DFT results

According to r²SCAN ΔSCF on r²SCAN+rVV10 geometries, a surface Ti atom (bonded to 5 O, and to Cl of the adsorbate; 1.3 Å below the adsorbate-free surface's top heavy atom; one of 3 alike) beside the adsorbed product of the step TiCl4 → TiCl3* + Cl* on TiO₂(110) (rutile, clean surface) (surface coverage 0.87 nm⁻²) (remark: its lab check passed, but had no case like this; its calibration, in a metal, may not carry over; the product may have lower forms; less sure, as electrons probably drifted into a level that the hole pulls down; less sure for a transition metal in a compound) has a Ti 2p3/2 binding energy (referenced to the vacuum level of the adsorbate-free surface, calibrated to one measured line) of 463.88 eV.